First-principles data

Q: What does vdW-DF2 give for ZnCdSn2Se4 (space group I-42m, no. 121)?
A: The cell volume per atom is 35.0 Å3/atom.

Q: What does r²SCAN give for PdPtNi6 (space group Fm-3m, no. 225)?
A: The cell volume per atom is 11.9 Å3/atom.